First-principles data

crystal & system & functional & remark & Q$_{Bader}$ of Hf (ground state) [e] \\
\hline
fluorinated monoclinic HfO$_2$($\bar{1}$11) surface (18.3 F/nm²) & surface Hf atom (bonded to 3 O and 4 F, and to C of the adsorbate; 2.2 Å below the adsorbate-free surface's top heavy atom) beside intact adsorbed AlEt3, coverage 0.76 per nm² & r2SCAN on r2SCAN+rVV10 geometries & the surface is metastable, as it has a lower form; partly dissociated, with a bond stretched by over 18%; a bond of the surface opens & 2.62 \\